With GGA-PBEsol, we obtain for Si on Ru's site paired with one Ru vacancy in Ru2Si [Pnma] (remark: the same calculation in r2SCAN missed its lab check on diffusion in compounds) an effective formation energy at 300 °C and exact stoichiometry of 2.41 eV.

Calculations on the Cu adatom on Al-terminated D513 Cu2Al3(0001) (ideal cut) with RPBE (remark: not checked against measurements; another, rearranged cut of this plane is lower; this ideal face wouldn't be stable in equilibrium) yield a 300 °C effective formation energy referred to the bulk crystal at stoichiometry of 0.05 eV.